First-principles data

At the r2SCAN+rVV10 level, the reaction benzaldehyde → C7H5O* + H* (by C-H scission) on clean tungsten (110) surface (1.13 nm² of surface per supercell) shows a qB(reacting C, TS) from Bader charge analysis of 0.23 e and a qB(reacting H, TS) from Bader charge analysis of -0.17 e. At the r2SCAN+rVV10 level, the reaction Ru(tmm)(CO)3 → C7H5O3Ru* + H* (by C-H scission; Ru(tmm)(CO)3 = tricarbonyl(trimethylenemethane)ruthenium) at a full inhibitor layer of ethanol (bound by EtOH → C2H5O* + ½ H2; 5.9 per nm²), less one molecule per cell, on clean molybdenum (110) surface (1.54 nm² of surface per supercell) (remark: the inhibitors move aside, over an unknown barrier; the reference layer relaxed to a lower form) shows a qB(reacting C, TS) from Bader charge analysis of -0.56 e and a qB(reacting H, TS) from Bader charge analysis of -0.18 e. At the r2SCAN+rVV10 level, the reaction HfCp(NMe2)3 → C11H22HfN3* + H* (by C-H scission; HfCp(NMe2)3 = (cyclopentadienyl)tris(dimethylamido)hafnium) at a full inhibitor layer of bis(dimethylamino)dimethylsilane (bound by SiMe2(NMe2)2 → SiC6H17N2* + ½ H2; 1.9 per nm²) on bare Ru(0001) (1.57 nm² cell) (remark: an unconfirmed saddle; the inhibitors move aside, over an unknown barrier) shows a qB(reacting C, TS) from Bader charge analysis of 0.27 e and a qB(reacting H, TS) from Bader charge analysis of -0.09 e. According to r2SCAN+rVV10, the reaction [C6H3N3]H* + RuO4 → [C6H3N3]ORuO2(OH)* at a full inhibitor layer of benzotriazole (bound by benzotriazole + NH2* → C6H4N3* + NH3; 3.4 per nm²) on amorphous Si3N4 film surface with NH2 and NH site densities of 4.3 and 4.3 nm⁻², respectively (1.16 nm² of surface per supercell) (remark: one patch of a glass that a learned potential made; the slab has a lower form) has a qB(reacting C, TS) from Bader charge analysis of 0.11 e and a qB(reacting H, TS) from Bader charge analysis of 0.23 e. According to r2SCAN+rVV10, the reaction N-AlMe(OiPr)* + N → N-Al(OiPr)(CH2)* + NH (hydrogen abstraction by a radical; following N-H* + AlMe2(OiPr) → N-AlMe(OiPr)* + CH4; the grafted Al is bonded to one N and one NH2 of the surface) on AlN(10-10), with one NH2 on each top Al and one H on each top N (0.93 nm² cell) (remark: charges from the smooth valence density) has an atoms-in-molecules (Bader) charge on the reacting carbon in the activated complex of -0.81 e, an atoms-in-molecules (Bader) charge on the reacting hydrogen in the activated complex of 0.29 e and an atoms-in-molecules (Bader) charge on the reacting nitrogen in the activated complex of -0.32 e. According to r2SCAN+rVV10, the reaction IiPr → C9H15N2* + H* (by C-H scission, on the surface's metal atoms; IiPr = 1,3-diisopropylimidazol-2-ylidene) on clean TiN (100) facet (1.16 nm² of surface per supercell) has a qB(reacting C, TS) from Bader charge analysis of 0.15 e and a qB(reacting H, TS) from Bader charge analysis of -0.17 e. According to r2SCAN+rVV10, the reaction Mo(NtBu)2(NMe2)2 → C12H29MoN4* + H* (by C-H scission; Mo(NtBu)2(NMe2)2 = bis(tert-butylimido)bis(dimethylamido)molybdenum) on clean copper (111) surface (1.48 nm² of surface per supercell) has a qB(reacting C, TS) from Bader charge analysis of 0.43 e and a qB(reacting H, TS) from Bader charge analysis of -0.22 e. According to r2SCAN+rVV10, the etch step (*C)3SiH + H2O(g) → (*C)2SiH(OH) + *CH (H2O breaking the Si-C back bond) on 4H-SiC(0001) surface with each topmost Si atom terminated by one H atom (simulation box with 0.98 nm² in-plane area) (remark: on the hexagonally stacked one of this polytype's two terraces; charges from the smooth valence density) has a Bader charge QB (reacting C, TS) of -2.58 e, a Bader charge QB (reacting Si, TS) of 2.79 e, a Bader charge QB (reacting O, TS) of -1.40 e and a Bader charge QB (reacting H, TS) of 0.52 e.